Simulation summary

When the thallium iron sulfide Tl$_3$Fe$_2$S$_4$ (Pnma) is calculated with r2SCAN, the sizes of spin moments (with spin-orbit coupling, Fe) is 3.32 μB.
When NaTl$_2$SbO$_6$ (R3) is calculated with HSE06, the calculated band gap is 1.7 eV.
When the strontium zinc gallium nitride Sr$_2$ZnGaN (P2$_1$/m) is calculated with r2SCAN, the volume is 24 Å³/atom.
We ran r2SCAN+rVV10 shifted to the HSE06 gap on the rubidium promethium protactinium selenide Rb$_2$Pm$_2$PaSe$_6$ (C2/m) (remark: 4f levels left out) and found that its calculated onset above band gap is 0.05 eV, its onset of direct absorption at 10 per μm is 4.27 eV, its direct absorption at 589 nm is 1.1 per μm and its efficiency of an ideal solar cell 0.5 μm thick by direct absorption is 15.4 %.
When RbTlSiS$_3$ (C2/m) is calculated with r2SCAN+rVV10, the electron mass (at 2° from [10−1]) is 0.78 m_e, the electron mass (along b) is 0.94 m_e and the electron mass (at 21° from the normal to the ab plane) is 2.4 m_e.
When orthorhombic TbCoO$_3$ is calculated with r2SCAN+U shifted to the HSE06 gap, the refractive index at 589 nm (along a) is 2.52, the refractive index at 589 nm (along b) is 2.46 and the refractive index at 589 nm (along c) is 2.47.
When TlSc(SeO4)2 (C2/m) is calculated with HSE06, the calculated least direct gap is 5.27 eV, the calculated band gap with spin-orbit coupling is 5.08 eV and the calculated least direct gap with spin-orbit coupling is 5.24 eV.
When the gold niobium telluride AuNb$_4$Te$_8$ (R$\bar{3}$m) is calculated with HSE06, the calculated band gap is 0.0 eV.
We ran HSE06 on Rb$_3$WI$_2$F$_6$ (C2/m) and found that its calculated least direct gap is 2.19 eV.
When the vanadium oxide V$_5$O$_{12}$ (P2$_1$/c) is calculated with r2SCAN+U shifted to the HSE06 gap, the refractive index at 589 nm (at 8° from c) is 2.29, the refractive index at 589 nm (along b) is 2.77 and the refractive index at 589 nm (nearly perpendicular to the bc plane) is 2.77.
When the cesium sodium titanium telluride Cs$_2$Na$_2$TiTe$_4$ (C222) is calculated with r2SCAN+rVV10, the quadrupole coupling size (Ti) is 5.98 MHz, the highest NQR line (Ti) is 1.28 MHz, the field gradient Vzz (Te) is 4.00 ×10²¹ V/m² and the field gradient's asymmetry (Te) is 0.80.
When intermetallic NiPdCu$_3$ (P$\bar{1}$) is calculated with r2SCAN, the mean Bader basin volume (Ni) is 11.4 Å³, the mean Bader basin volume (Pd) is 15.2 Å³ and the mean Bader basin volume (Cu) is 11.1 Å³.
We ran r2SCAN on the nickel aluminum phosphide NiAlP (F$\bar{4}$3m) and found that its elastic constant (C11) is 184 GPa, its elastic constant (C12) is 132 GPa and its elastic constant (C44) is 83.2 GPa.
When Y2NiSn (P21/m) is calculated with r2SCAN, the reflectance (450 nm) is 42 %, the reflectance (550 nm) is 52 %, the reflectance (633 nm) is 54 % and the reflectance (650 nm) is 53 %.
When intermetallic Ni$_2$Sn$_3$ (R$\bar{3}$c) is calculated with r2SCAN (remark: elastically unstable), the density is 8.05 g/cm³.
We ran HSE06 on the indium iridium vanadium oxide In$_7$IrVO$_8$ (F$\bar{4}$3m) and found that its sizes of the largest moments within atomic spheres (V) is 0.75 μB.
We ran r2SCAN on Ca6Ga2NF (Fm-3m) and found that its absorption of a small sphere in water (400 to 700 nm) is 13 μm²/μm³ and its absorption of a small sphere in water (700 to 1350 nm) is 16 μm²/μm³.
When the sodium lithium strontium bromide NaLiSr$_2$Br$_6$ (R3) is calculated with r2SCAN+rVV10, the quadrupole coupling size (Li) is 0.0051 MHz and the highest NQR line (Li) is 0.0025 MHz.
We ran HSE06 on the silver copper fluoride Ag$_4$Cu$_2$F$_9$ (C2/c) and found that its calculated band gap is 0.0 eV.
When KUO$_2$(NO$_3$)$_3$ (C2/c) is calculated with r2SCAN, the elastic constant (C44) is 4.3 GPa, the elastic constant (C55) is 7.5 GPa, the elastic constant (C66) is 3.9 GPa, the elastic constant (C15) is -5.6 GPa, the elastic constant (C25) is -1.5 GPa and the elastic constant (C35) is 2.1 GPa.
We ran r2SCAN on Ta3PdN (Cmcm) and found that its states at the Fermi level is 0.50 per eV per atom.
When intermetallic ZrCu$_9$In$_2$ (R$\bar{3}$m) is calculated with r2SCAN, the interband ε2 (0.5 eV) is 145, the interband ε2 (0.75 eV) is 72, the interband ε2 (1 eV) is 59, the interband ε2 (1.25 eV) is 38, the interband ε2 (1.5 eV) is 29 and the interband ε2 (2 eV) is 19.
When intermetallic LaNiAg (Cmcm) is calculated with r2SCAN, the mean Bader charge (La) is 1.35 e, the mean Bader charge (Ni) is -0.82 e and the mean Bader charge (Ag) is -0.53 e.
We ran r2SCAN+U on Cr(OH)F (P212121) and found that its mean electron mass is 8.70 m_e.
We ran r2SCAN on intermetallic YbMn$_4$Al$_8$ (I4/mmm) (remark: metallic, and in good metals electrons carry most of the heat) and found that its bulk over shear modulus is 1.10, its longitudinal sound speed is 6.26 km/s, its transverse sound speed is 4.01 km/s, its mean sound speed is 4.40 km/s, its Debye temperature is 526 K and its minimum lattice thermal conductivity is 1.3 W/(m K).
When La2Ni4InP3 (P-4m2) is calculated with r2SCAN, the plasma frequency is 3.60 eV, the rms Fermi velocity is 4.21 ×10⁵ m/s, the resistivity times mean free path is 16.9 ×10⁻¹⁶ Ω m², the lowest plasma frequency is 2.87 eV, the highest plasma frequency is 3.91 eV and the resistivity times mean free path along best axis is 14.5 ×10⁻¹⁶ Ω m².
We ran HSE06 on the ytterbium actinium sulfide YbAcS$_3$ (Cmcm) and found that its calculated band gap is 1.8 eV.
When the thallium indium plutonium iodide TlIn$_2$PuI$_6$ (R3) is calculated with HSE06, the calculated band gap is 2.0 eV.
We ran r2SCAN on intermetallic BaScZn$_4$ (P6/mmm) and found that its mean Bader basin volume (Ba) is 30.8 Å³, its mean Bader basin volume (Sc) is 12.0 Å³ and its mean Bader basin volume (Zn) is 22.7 Å³.
We ran r2SCAN on Ti$_8$C$_4$N (R$\bar{3}$m) and found that its bulk modulus is 184 GPa.
When Cs2In3 (I4/mmm) is calculated with r2SCAN, the bulk over shear modulus is 1.46, the longitudinal sound speed is 2.59 km/s, the transverse sound speed is 1.55 km/s, the mean sound speed is 1.72 km/s, the Debye temperature is 148 K and the minimum lattice thermal conductivity is 0.27 W/(m K).
When C$_{10}$H$_{22}$O$_4$ (P2$_1$/c) is calculated with r2SCAN+rVV10, the distance to the next valence band is 0.00 eV.